DFT results

1. Mg2FeIr5Si2 (P4/mbm): r2SCAN η of the EFG at Si 0.69
2. tetragonal Ag2SnF6 (P42/mnm): r2SCAN with spin–orbit coupling (remark: The undoped crystal's own electrons and holes change the coefficient by 10 μV/K or more up to 10¹⁸ per cm³ at 900 K, and the second set's often at heavier doping and lower temperature too. Those values hang on the gap, and on giving electrons and holes the same relaxation time. r2SCAN usually makes a gap too narrow. HSE06 gives these bands a gap of 3.17 eV; The holes are so heavy that they may hop rather than move in bands, which the calculation assumes) intrinsic carrier concentration ni at T = 900 K 1.3e+16 per cm³
3. orthorhombic Fr2AuAs (Cmcm), 197Au Mössbauer parameters: r2SCAN+rVV10 Au quadrupole splitting -5.75 mm/s, principal EFG component Vzz at the Au site -54.1 ×10²¹ V/m², η of the EFG at Au 0.11
4. IrPd4Pt4 (I4/mmm): r2SCAN with spin–orbit coupling magneto-crystalline anisotropy energy density K_MCA -16.6 MJ/m³, magnetic anisotropy energy (MAE) -14 meV per magnetic atom
5. BaTiIrO6 (P312): r2SCAN one-dimensional rms displacement of Ba atoms at 0 K 0.040 angstrom, one-dimensional rms displacement of Ti atoms at 0 K 0.045 angstrom, one-dimensional rms displacement of Ir atoms at 0 K 0.030 angstrom, one-dimensional rms displacement of O atoms at 0 K 0.059 angstrom
6. orthorhombic Mg2CdZn2Se5 (Imm2): r2SCAN+rVV10 one-dimensional rms displacement of Mg atoms at 0 K 0.060 angstrom, one-dimensional rms displacement of Cd atoms at 0 K 0.046 angstrom, one-dimensional rms displacement of Zn atoms at 0 K 0.050 angstrom, one-dimensional rms displacement of Se atoms at 0 K 0.045 angstrom
7. tetragonal Zr3Ir2Zn (P4/mmm), 193Ir Mössbauer parameters: r2SCAN Ir quadrupole splitting -1.73 mm/s, principal EFG component Vzz at the Ir site -11.2 ×10²¹ V/m², η of the EFG at Ir 0.00
8. tetragonal SrPtZnGe2 (I-4m2): r2SCAN principal EFG component Vzz at the Pt site -2.09 ×10²¹ V/m², η of the EFG at Pt 0.00
9. orthorhombic BaCaO2 (Pnma), cerium-for-calcium substitution (CeCa), Δμ at the growth limit of lowest defect ΔHf: r2SCAN with HSE06 band edges (remark: further charges may be stable) energy of formation for net charge 0 with the electron chemical potential at the VBM 0.56 eV
10. tetragonal CuCd2InS4 (I-42m): r2SCAN polaron mass for holes 1.3 m0
11. monoclinic Mn2Pd3Pt2 (C2/m): r2SCAN with spin–orbit coupling m_orb(Mn) for M ∥ [1 0 −0.40] 0.029 μB, Mn orbital moment for magnetization along the b axis 0.026 μB
12. monoclinic Mg2Ge3O8 (C2/m), iron-for-magnesium substitution (FeMg): r2SCAN with HSE06 band edges trap level Et − Ev (2+/+) 0.85 eV
13. orthorhombic Ca2Rh4IrB4 (Fmmm): r2SCAN principal EFG component Vzz at the Ir site 25.7 ×10²¹ V/m², η of the EFG at Ir 0.33
14. AuSn (10-11)/CuScS2 (11-20): r2SCAN+rVV10 potential step due to the interface dipole -0.12 eV
15. tetragonal Sr2Ni3IrGe4 (P-4m2): r2SCAN universal anisotropy index A^U 1.4
16. hexagonal MgZrAu (P63/mmc): r2SCAN modulus of the zirconium nuclear quadrupole coupling e²Qq/h 0.904 MHz, max. NQR freq. (Zr) 0.271 MHz, principal EFG component Vzz at the Au site -3.20 ×10²¹ V/m², η of the EFG at Au 0.00, modulus of the gold nuclear quadrupole coupling e²Qq/h 42.3 MHz, max. NQR freq. (Au) 21.2 MHz
17. Sn4GeTe4Se (R3m), electrons: HSE06 with spin–orbit coupling Seebeck coefficient at 600 K and a carrier concentration of 1e+21 cm⁻³ -75 μV K⁻¹
18. LaAl0.25Lu0.75O3/Ba0.5Pb0.5HfO3 on LaInO3(001): a dielectric-dependent hybrid with spin–orbit coupling (remark: the hole barrier from the first layer into the second missed its lab check) barrier height for holes going from LaAl0.25Lu0.75O3 to Ba0.5Pb0.5HfO3 -0.233 eV
19. tetragonal Cs2NbAt2Br4 (I4/mmm): r2SCAN+rVV10 volume per atom 38 Å³/atom
20. triclinic Ca2ZrTiSi2O10 (P-1), manganese-for-zirconium substitution (MnZr), Δμ at the growth limit of lowest defect ΔHf: r2SCAN with HSE06 band edges (remark: further charges may be stable) energy of formation for net charge +3 with the electron chemical potential at the VBM -1.24 eV, energy of formation for net charge +2 with the electron chemical potential at the VBM -1.36 eV, energy of formation for net charge +1 with the electron chemical potential at the VBM -0.73 eV, energy of formation for net charge 0 with the electron chemical potential at the VBM 0.54 eV, energy of formation for net charge -1 with the electron chemical potential at the VBM 3.45 eV
21. tetragonal Sr2Pt4CuSb3 (P-4m2): r2SCAN η of the EFG at Sr 0.13
22. AuInS2 (Ibam): r2SCAN+rVV10 principal EFG component Vzz at the Au site -50.1 ×10²¹ V/m², η of the EFG at Au 0.05, modulus of the gold nuclear quadrupole coupling e²Qq/h 663 MHz, max. NQR freq. (Au) 331 MHz
23. tetragonal Mn2MoGe (I4/mmm): r2SCAN with spin–orbit coupling mL(Mn) with spins along the c direction 0.010 μB, orbital magnetic moment of manganese with spins along the a axis 0.020 μB
24. Ta2NiSe7 (C2/m), electrons: HSE06 with spin–orbit coupling Seebeck coefficient at 900 K and a carrier concentration of 1e+18 cm⁻³ -1 μV K⁻¹, Seebeck coefficient at 900 K and a carrier concentration of 1e+19 cm⁻³ -2 μV K⁻¹